amorphous SiO2 with 4.1 OH per 100 Å² of surface, reaction OH* + CF3COOH → O2CCF3* + H2O, 1.45 nm² cell
functional: ωB97M-V//r2SCAN+rVV10
remark: r2SCAN+rVV10 missed its lab check on barriers; one patch of a glass that a learned potential made; the slab has a lower form
activation barrier (from the adsorbed state): 1.18 eV
transition-state energy (relative to the separated reactants): 0.20 eV

Si(100)-(2×1) slab fully H-capped at the dimers, one H per dimer atom, etch step (*Si)2(*SiH)SiH + HF(g) + NH3(g) → (*Si)2(*SiH)SiF + H2(g) + NH3(g) (HF replacing H, with NH3 as the proton's relay), 1.18 nm² cell
functional: rev-vdW-DF2//r2SCAN+rVV10
remark: r2SCAN+rVV10 missed its lab check on barriers; a barrierless path may exist; a higher saddle may lie on the way; the saddle covers only a later part of the step
activation barrier (from the adsorbed state): 0.52 eV
transition-state energy (relative to the separated reactants): -0.35 eV

otherwise H-covered Si(001)-2×1, reaction SiCl3* + H* → SiCl2* + HCl(g) (elimination from an adsorbed fragment; the group's Cl leaves with the other site's H, and its Si atom bonds to that site) at neighbouring atoms of two dimers in one row (Ge-SiCl3 and Ge-H), 2.36 nm² cell
functional: rev-vdW-DF2//r2SCAN+rVV10
remark: not checked against measurements
activation barrier: 2.54 eV
reverse barrier (from the adsorbed products): 1.04 eV